| formula | symmetry | theory | result |
|---|---|---|---|
| Zr3Rh2Ag | P4/mmm | DFT-r2SCAN | unscreened Drude ħω_p 5.01 eV; minimum principal-axis bare plasma energy ħω_p,min 3.02 eV; lowest plasmon frequency 12.07 eV; −ε1/ε2 at 633 nm 0.91; fraction of incident sunlight absorbed by an opaque specimen 36 %; luminous transmittance T_lum for a 10 nm thin film 46 % |
| LaIrO5 | P-1, No. 2 | DFT-r2SCAN | net spin moment 0.00 μ_B/atom |